DFT results

Crystal & Symmetry & Case & Functional & Mean outward relaxation of the nearest neighbours around the defect [angstrom] & Largest displacement of a host atom [angstrom] \\
\hline
BaFeCoP2 & I-4m2, no. 119 & neutral Co_Fe, 25 atoms per supercell & r2SCAN meta-GGA & 0.025 & 0.025 \\